{"compound": "Co2IrNi4PtSi8", "space_group": "Cm, no. 8", "method": "DFT-PBEsol", "average distance from Ir to its 10 nearest neighbors [Å]": 2.544, "average distance from Pt to its 10 nearest neighbors [Å]": 2.561}